crystal & space group & system & method & remark & result \\
\hline
MnSe(001) & Fm-3m & 7.7 Å thick layer & DFT-LDA & - & mean NN distance 2.522 Å; film thickness (nucleus to nucleus) 5.374 Å; minimum distance between any two atoms 2.487 Å \\
CoNiAl2(110) & P4/mmm & 10.2 Å thick layer & DFT (PBE) & - & mean NN distance 2.441 Å; film thickness (nucleus to nucleus) 8.344 Å; minimum distance between any two atoms 2.388 Å \\
δ′-NbN & P63/mmc & (10-10) surface, 7.7 Å film & DFT (PBEsol) & - & mean NN distance 2.137 Å; film thickness (nucleus to nucleus) 6.402 Å; minimum distance between any two atoms 2.110 Å \\
RuNiSi4(11-20) & R-3m & 5.8 Å thick layer & DFT (PBEsol) & - & mean NN distance 2.319 Å; film thickness (nucleus to nucleus) 3.969 Å; minimum distance between any two atoms 2.283 Å \\
TiMoC(11-20) & P3m1 & 4.5 Å thick layer & DFT (PBEsol) & - & mean NN distance 2.025 Å; film thickness (nucleus to nucleus) 2.968 Å; minimum distance between any two atoms 1.989 Å \\
Ga2AlAs3(11-20) & P3m1 & 4.0 Å thick layer & DFT (PBEsol) & - & mean NN distance 2.407 Å; film thickness (nucleus to nucleus) 2.526 Å; minimum distance between any two atoms 2.403 Å \\
MgO(100) & P4_2/mnm & 8.3 Å thick layer & DFT (PBE) & - & mean NN distance 1.906 Å; film thickness (nucleus to nucleus) 5.776 Å; minimum distance between any two atoms 1.869 Å \\
B1 InN(001) & - & 7.1 Å thick layer & DFT (PBE) & - & mean NN distance 2.327 Å; film thickness (nucleus to nucleus) 4.658 Å; minimum distance between any two atoms 2.326 Å \\
half-Heusler MgCuSn(110) & - & 4.4 Å thick layer & DFT (PBEsol) & - & mean NN distance 2.600 Å; film thickness (nucleus to nucleus) 2.266 Å; minimum distance between any two atoms 2.594 Å \\
tetragonal BaFe2As2(101) & - & 11.2 Å thick layer & DFT (PBEsol) & doubtful & mean NN distance 2.470 Å; film thickness (nucleus to nucleus) 10.10 Å; minimum distance between any two atoms 2.232 Å \\
Al(311) & - & 6.1 Å thick layer & DFT (PBEsol) & - & mean NN distance 2.797 Å; film thickness (nucleus to nucleus) 4.781 Å; minimum distance between any two atoms 2.794 Å \\
TlGaSeTe & R3m & 2D form, 2 ML & PBE+D3(BJ) & - & mean NN distance 2.672 Å; thickness d from the bottommost to the topmost atom 13.51 Å; mean interlayer distance 8.252 Å \\
ordered Hf0.5Ti0.5Se2(010) & Pc & 19.4 Å thick layer & DFT (PBEsol) & - & mean NN distance 2.562 Å; film thickness (nucleus to nucleus) 18.90 Å; minimum distance between any two atoms 2.456 Å \\
matlockite-type BiOI & - & 2D form, 1L nanosheet & rev-vdW-DF2 & - & mean NN distance 2.698 Å; thickness d from the bottommost to the topmost atom 6.189 Å; lattice parameter along the a axis 4.005 Å \\
TaWN2(11-20) & P-6m2 & 7.2 Å thick layer & r2SCAN meta-GGA & - & mean NN distance 2.119 Å; film thickness (nucleus to nucleus) 5.706 Å; minimum distance between any two atoms 2.029 Å \\
TaMo2S5Se & Cm & 2D form, 1L nanosheet & PBE+D3(BJ) & - & mean NN distance 2.427 Å; thickness d from the bottommost to the topmost atom 3.305 Å; lattice parameter along the a axis 3.245 Å; cell length b 16.83 Å \\
Mg2ZnO3 & Immm & (010) surface, 8.5 Å film & DFT (PBE) & - & mean NN distance 2.118 Å; film thickness (nucleus to nucleus) 6.517 Å; minimum distance between any two atoms 2.089 Å \\
Mo & Im-3m & (110) surface, 11.0 Å film & DFT-LDA & - & mean NN distance 2.623 Å; film thickness (nucleus to nucleus) 8.604 Å; minimum distance between any two atoms 2.605 Å \\
TaTe4(100) & P4/mcc & 19.9 Å thick layer & r2SCAN meta-GGA & - & mean NN distance 2.887 Å; film thickness (nucleus to nucleus) 17.39 Å; minimum distance between any two atoms 2.851 Å \\
trigonal Te(0001) & P3_121 & 9.9 Å thick layer & DFT (PBE) & - & mean NN distance 2.807 Å; film thickness (nucleus to nucleus) 7.120 Å; minimum distance between any two atoms 2.724 Å \\
ordered Hf0.5Zr0.5O2(110) & I4_1/a & 3.6 Å thick layer & DFT (PBE) & - & mean NN distance 1.996 Å; film thickness (nucleus to nucleus) 1.924 Å; minimum distance between any two atoms 1.992 Å \\
ilmenite-type CdTiO3(10-11) & - & 13.0 Å thick layer & r2SCAN meta-GGA & - & mean NN distance 1.929 Å; film thickness (nucleus to nucleus) 12.45 Å; minimum distance between any two atoms 1.764 Å \\
Ba2CuO3(010) & Immm & 6.2 Å thick layer & DFT (PBEsol) & - & mean NN distance 2.151 Å; film thickness (nucleus to nucleus) 3.968 Å; minimum distance between any two atoms 1.874 Å \\
NaFeAs & P4/nmm & (100) surface, 7.7 Å film & DFT (PBEsol) & doubtful & mean NN distance 2.457 Å; film thickness (nucleus to nucleus) 6.819 Å; minimum distance between any two atoms 2.240 Å \\